First-principles data

CsKCl2 (P4/mmm) by r²SCAN (remark: doubtful: it includes the strain energy of another functional's geometry) → mixing enthalpy with respect to Fm-3m KCl and Fm-3m CsCl 47.42 meV per atom